Calculated properties

Q: What does PBEsol give for GaNaCl3Br [Cm, No. 8] (uniaxially strained by -1.2% along [010])?
A: The mean electron mass is 0.62 electron masses.

Q: What does r2SCAN+D3(BJ) give for C14H4Te12 [P-1, No. 2]?
A: The volume is 20.9 Å³ per atom.

Task: estimate the PBEsol result for Zr6AlGaP [P-6].
Answer: energy of formation -0.70 eV per atom

Task: estimate the r2SCAN result for AgPdRhZr [Pmmm, No. 47].
Answer: density of states within about 0.2 eV of the Fermi level 0.203 states/eV per atom, mean Fermi velocity 4.118 10⁵ m/s, shear modulus (Hill average) 80.60 GPa, Young's modulus (Hill average) 210.1 GPa, Poisson's ratio (Hill average) 0.303 and longitudinal speed of sound in a polycrystal 5.238 km/s